DFT results

With DFT (r2SCAN), we obtain for Y$_{2}$ScInN$_{4}$ [Cccm, No. 66] a density of 6.096 g/cm³, a mean distance to the nearest neighbour of 2.343 Å, a lattice constant a of 6.735 Å, a lattice constant b of 9.450 Å and a lattice constant c of 6.739 Å.

Calculations on NaGaSeTe [P4mm] with DFT-PBEsol yield a density of 5.320 g/cm³, a mean distance to the nearest neighbour of 2.988 Å, a lattice constant a of 3.400 Å, a lattice constant c of 8.079 Å and a mean distance from the Na site to its 13 nearest neighbours of 3.292 Å.

With PBE+D3(BJ), we obtain for HfSSe [P-3m1] a density of 6.986 g/cm³, a mean distance to the nearest neighbour of 2.606 Å, a lattice constant a of 3.661 Å, a lattice constant c of 11.86 Å and a mean distance from the Hf site to its 6 nearest neighbours of 2.606 Å. When HfSSe (P-3m1) is measured, a = 3.682 Å (CdI2 type).

With DFT-PBEsol, we obtain for Ga$_{2}$NP [R$\bar{3}$m, No. 166] a density of 5.950 g/cm³, a mean distance to the nearest neighbour of 2.282 Å, a lattice constant a of 3.221 Å, a lattice constant c of 17.19 Å and a mean distance from the Ga site to its 6 nearest neighbours of 2.355 Å.

Calculations on 4H-CdTe [P63mc] with DFT-PBEsol yield a density of 5.885 g/cm³, a mean distance to the nearest neighbour of 2.800 Å, a lattice constant a of 4.573 Å, a lattice constant c of 14.96 Å and a mean distance from the Cd site to its 4 nearest neighbours of 2.802 Å. Measurements on CdTe (F-43m) find a density of 5.851 g/cm³ (single crystal).

Calculations on 2H-SiC [P6$_{3}$mc, No. 186] with DFT-PBE yield a density of 3.171 g/cm³, a mean distance to the nearest neighbour of 1.893 Å, a lattice constant a of 3.092 Å, a lattice constant c of 5.074 Å and a mean distance from the C site to its 4 nearest neighbours of 1.896 Å. In the lab, it shows a density of 3.2 g/cm³ (2H wurtzite, single crystal, X-ray density, X-ray diffraction) and a = 3.08 Å (2H, approximate value).

Calculations on NiAu7 [Fm-3m] with DFT-PBE yield a density of 17.40 g/cm³, a mean distance to the nearest neighbour of 2.894 Å, a lattice constant a of 8.187 Å and a mean distance from the Ni site to its 12 nearest neighbours of 2.894 Å.

With DFT-PBEsol, we obtain for BaSr2O3 [P-3m1] (P-3m1 order with 17% unlike pairs) a density of 5.509 g/cm³, a mean distance to the nearest neighbour of 2.618 Å, a lattice constant a of 3.707 Å and a lattice constant c of 18.27 Å.

Calculations on RhSn [P6$_{3}$/mmc, No. 194] with DFT-PBEsol yield a density of 9.800 g/cm³, a mean distance to the nearest neighbour of 2.665 Å, a lattice constant a of 3.906 Å, a lattice constant c of 5.685 Å and a mean distance from the Sn site to its 6 nearest neighbours of 2.665 Å.

Calculations on CaLaRu$_{2}$O$_{6}$ [Fm$\bar{3}$m, No. 225] with DFT-PBE yield a density of 6.423 g/cm³, a mean distance to the nearest neighbour of 2.139 Å, a lattice constant a of 7.902 Å and a mean distance from the Ca site to its 12 nearest neighbours of 2.794 Å.

With DFT-PBEsol, we obtain for MoAs [P63/mmc] a density of 8.953 g/cm³, a mean distance to the nearest neighbour of 2.540 Å, a lattice constant a of 3.303 Å, a lattice constant c of 6.708 Å and a mean distance from the As site to its 6 nearest neighbours of 2.540 Å.

Calculations on BTaC$_{2}$ [R3m, No. 160] with DFT-PBE yield a density of 8.519 g/cm³, a mean distance to the nearest neighbour of 1.797 Å, a lattice constant a of 3.091 Å, a lattice constant c of 15.25 Å and a mean distance from the Ta site to its 4 nearest neighbours of 2.040 Å.